Formula; Space group; System; Method; Result
Na₄CuPdF₈; P1̄; -; SevenNet-0 (machine-learned potential); V/N 13.3 Å^3/atom
sodium selenate; Fddd; (010)-oriented surface, slab thickness = 5.2 Å; vdW-DF-cx; E_vac − E_CBM 2.97 eV